{"compound": "missing oxygen atom with 2 added hydrogen atoms near the interface of o-HfO₂(100) on a-SiO₂", "system": "in o-HfO₂, 0.3 Å away from interface 1", "method": "TASK", "remark": "one site in one model; a metastable level in HSE06; the passivant doesn't stay bonded at the defect; includes a wider rearrangement of the stack; its depth differs with its charge; the same calculation in HSE06 missed its lab check", "trap energy above the o-HfO₂ valence band maximum, +4/+3 transition [eV]": 3.96, "trap energy above the o-HfO₂ valence band maximum, +3/+2 transition [eV]": 0.79}